First-principles data

## Mn2 Se1 Te2 [R-3m]
r2SCAN+rVV10 results
energy of exfoliation: 21.4 meV/Å^2
exfoliation energy E_exf: 54 meV/atom
exfoliation energy relative to a lower-energy bulk stacking: 22.4 meV/Å^2
single-layer electronic density of states at the Fermi energy: 0.31 per eV per atom
work function W of the 2D sheet: 5.17 eV

## Br1 Hf1 N1 [R-3m]
r2SCAN+rVV10 results
energy of exfoliation: 16.9 meV/Å^2
exfoliation energy E_exf: 32 meV/atom
monolayer ionization energy: 6.55 eV